DFT results

Task: estimate the r²SCAN result for La3NbO4Se2F2 (space group Pnma).
Answer: mean Bader basin volume (La) 18.6 Å³, mean Bader basin volume (Nb) 9.6 Å³, mean Bader basin volume (O) 13.5 Å³, mean Bader basin volume (Se) 31.4 Å³ and mean Bader basin volume (F) 12.1 Å³

Task: estimate the r²SCAN result for MnAsSe (space group P2_1/c).
Answer: mean Bader basin volume (Mn) 12.3 Å³, mean Bader basin volume (As) 24.2 Å³ and mean Bader basin volume (Se) 26.3 Å³

Task: estimate the r²SCAN result for FeCo5Al4 (space group P4/mmm).
Answer: mean Bader basin volume (Fe) 10.6 Å³, mean Bader basin volume (Co) 16.6 Å³ and mean Bader basin volume (Al) 5.1 Å³

Q: What does r2SCAN+U give for Rb4Fe2O5 (space group C2/c)?
A: The mean Bader basin volume (Rb) is 25.9 Å³, the mean Bader basin volume (Fe) is 10.3 Å³ and the mean Bader basin volume (O) is 18.3 Å³.

Task: estimate the r²SCAN result for Pr3Ni13B2 (space group P6/mmm).
Answer: mean Bader basin volume (Pr) 18.0 Å³, mean Bader basin volume (Ni) 12.8 Å³ and mean Bader basin volume (B) 7.9 Å³

Task: estimate the r²SCAN result for Sc3Se2S2 (space group C2/m).
Answer: mean Bader basin volume (Sc) 10.6 Å³, mean Bader basin volume (Se) 31.4 Å³ and mean Bader basin volume (S) 28.8 Å³

Q: What does r2SCAN+U give for KFe2(HSeO3)(SeO3)3 (space group P2)?
A: The mean Bader basin volume (K) is 19.5 Å³, the mean Bader basin volume (Fe) is 7.7 Å³, the mean Bader basin volume (H) is 1.5 Å³, the mean Bader basin volume (Se) is 15.7 Å³ and the mean Bader basin volume (O) is 15.0 Å³.

Task: estimate the r²SCAN result for VFe4Rh (space group Cmmm).
Answer: mean Bader basin volume (V) 10.4 Å³, mean Bader basin volume (Fe) 12.0 Å³ and mean Bader basin volume (Rh) 17.3 Å³

Task: estimate the r²SCAN result for Mg5Zn6Al (space group Immm).
Answer: mean Bader basin volume (Mg) 6.4 Å³, mean Bader basin volume (Zn) 26.3 Å³ and mean Bader basin volume (Al) 14.3 Å³

Q: What does r²SCAN give for Zr3RhAl3 (space group Cmcm)?
A: The mean Bader basin volume (Zr) is 17.0 Å³, the mean Bader basin volume (Rh) is 27.4 Å³ and the mean Bader basin volume (Al) is 17.1 Å³.

Task: estimate the r²SCAN result for Ti3GaC (space group Cmmm).
Answer: mean Bader basin volume (Ti) 11.4 Å³, mean Bader basin volume (Ga) 24.4 Å³ and mean Bader basin volume (C) 13.3 Å³

Task: estimate the r²SCAN result for V3Mo3Ru (space group P2_1/m).
Answer: mean Bader basin volume (V) 10.8 Å³, mean Bader basin volume (Mo) 16.1 Å³ and mean Bader basin volume (Ru) 19.0 Å³